Compound & Case & Theory & Remark & Transition level above valence band of amorphous ZrO2 (+1/0) [eV] \\
\hline
V_O near the a-ZrO$_2$/a-Al$_2$O$_3$ interface & distance to interface 1 = 3.0 Å, in a-Al$_2$O$_3$, Al coordination number 3 & TASK & one site in one model; a metastable level in HSE06; the same calculation in HSE06 missed its lab check & 3.48 \\
V_O near the a-ZrO$_2$/a-SiO$_2$ interface & distance to interface 1 = 5.6 Å, in a-ZrO$_2$, Zr coordination number 3 & HISS & one site in one model; the glass itself may hold the carrier; the same calculation in HSE06 missed its lab check & 5.09 \\